Crystal  Symmetry  System  Theory  Remark  Result
In-Ga-Zn oxide (amorphous, 1:1:4 metal atomic ratio)  -  O atom (bonded to 1 Ga and 2 Zn; 2.98 Å from the defect) at an O vacancy (charge 0; the missing O was bonded to 2 Ga and 2 Zn; nearest metals Ga at 1.5 Å, Ga at 1.6 Å, Zn at 2.5 Å, Zn at 2.8 Å and Zn at 3.3 Å)  r2SCAN meta-GGA  not checked against measurements; a learned potential made the glass; includes a lasting rearrangement of the glass; with the core hole its sign may differ  ΔEB(O 1s, initial state) with respect to the pristine-film O average 0.05 eV; initial-state O 1s core-level binding energy shift relative to the same atom in the defect-free structure -0.06 eV
In-Ga-Zn oxide (amorphous, 3:1:1 metal atomic ratio)  -  In atom (bonded to 5 O at 2.06 to 2.32 Å), pristine structure from quench run 8  HSE06 on r²SCAN geometries  such values missed their lab check, which had only other elements; a learned potential made the glass; the sign means little, as η is near 1  ¹¹⁵In quadrupolar coupling constant C_Q 120 MHz
SiHCl3 on tetragonal MoSi2(112), Si-terminated, precovered with (CH3)3CN (2.4 nm⁻²)  -  in-plane cell area 1.65 nm²  optB88-vdW//rev-vdW-DF2  the same calculation in rev-vdW-DF2 missed its lab check on clean surfaces  energy of adsorption (negative = exothermic) -0.51 eV
gallium zinc oxide (amorphous, 1 Ga per 2 Zn)  -  O atom (of a hydroxyl; neighbours Ga at 1.90 Å (which has 4 O), Ga at 2.24 Å (5 O), Zn at 2.28 Å (4 O); H at 0.979 Å; 0.98 Å from the defect) at interstitial H (charge +1; as a hydroxyl; nearest metals Ga at 2.4 Å, Zn at 2.5 Å, Zn at 2.5 Å, Zn at 2.7 Å and Zn at 2.7 Å), 1 eV broadening, energies calibrated against the measured ZnO peak  r²SCAN with a full core hole  such values missed their lab check; a learned potential made the glass; includes a lasting rearrangement of the glass  O K-edge absorption threshold (taken at a cross-section of 0.25 Mb) 533.77 eV; center of mass of the O K-edge XAS spectrum between 528 and 548 eV 539.46 eV; photon energy at the only peak of the oxygen K-edge X-ray absorption spectrum 538.3 eV
ZrN  Fm-3m  Ir migration by the vacancy mechanism, on N's site, paired with a vacancy of N  r2SCAN meta-GGA  this method missed its lab check  Q at fixed vacancy concentration 3.35 eV
Si–N scission of a water-solvated silicon nitride cluster (Si(NH2)(OH)2-N(SiH3)2) by H3PO4 in combination with the H3O⁺ cation  -  extra explicit H2O: 3, etchant: 1 mol/L, preassociated, mechanism: associative  LC-ωPBE-D3(BJ)/SMD//B3LYP-D4  this method missed its lab check  ΔGPC relative to isolated reactants (T = 25 °C) -30.5 kJ mol⁻¹
amorphous In-Ga-Zn oxide (In:Ga:Zn = 2:1:3)  -  O atom (bonded to 3 In and 1 Zn; 3.28 Å from the defect) at an O vacancy (charge 0; the missing O was bonded to 2 In, 1 Ga and 1 Zn; nearest metals In at 2.3 Å, In at 2.4 Å, Zn at 2.5 Å, Ga at 3.0 Å and Zn at 3.2 Å)  r2SCAN meta-GGA  not checked against measurements; a learned potential made the glass; with the core hole its sign may differ  ΔEB(O 1s, initial state) with respect to the pristine-film O average 0.01 eV; initial-state O 1s core-level binding energy shift relative to the same atom in the defect-free structure 0.15 eV
Si(100)-(2×1), with one H on each dimer atom  -  band of the Hf-N stretch of N bonded to two C and Hf (mixed with the rock of CH3 bonded to C; skeletal bend at N bonded to two C and Hf; one mode per cell) at the reacting site after the step Si-H* + Hf(NEt2)4 → Si-Hf(NEt2)3* + HNEt2, 1.2 nm² cell  r²SCAN+rVV10  not checked against measurements; the product may have lower forms  IR intensity per cell with the field normal to the surface 2.7 km/mol
Ga2O3 in the amorphous state  -  O atom (bonded to 3 Ga at 1.85 to 1.91 Å) (the higher in coupling of 2 such), pristine structure from quench run 6  HSE06 on r²SCAN geometries  such values missed their lab check; a learned potential made the glass  ¹⁷O quadrupolar coupling constant C_Q 6.80 MHz
α-quartz SiO2(0001) surface with 9.7 F atoms/nm²  -  etch step (*O)2SiF2 + HF(g) + H2O(g) → (*O)SiF3 + *OH + H2O(g) (HF breaking the Si-O back bond, with H2O as the proton's relay), simulation cell of 1.44 nm²  r²SCAN+rVV10  not checked against measurements; a state may be no true minimum  reaction energy from separated reactants to separated products -0.06 eV
tetragonal rutile SnO2  -  Au_i defect, minimum-energy geometry along the jump path  DFT (PBEsol)  not checked against measurements  lowest of the three principal elastic dipole components, charge +1, Fermi level pinned to the VBM (positive = lattice dilation) 11.6 eV; middle principal elastic dipole moment at charge +1, Fermi level at VBM (sign convention: positive expands the crystal) 17.4 eV; largest principal value of the elastic dipole tensor in charge state +1 with the Fermi level at the VBM (positive for lattice expansion) 30.1 eV
diffusion of the pair of substitutional Si and a vacancy on Al sites along the Σ11 (113)[1-10] symmetric tilt grain boundary in L12 Al3Sc  -  -  r2SCAN meta-GGA  not checked against measurements  ΔE_seg (reference: same defect in bulk Al3Sc, negative = segregation favored) -0.17 eV